compound & symmetry & method & average volume per atom [Å3/atom] \\
\hline
Ba2SrS3 & P-3m1, #164 & PET-OMat-S (machine-learned potential) & 31.7 \\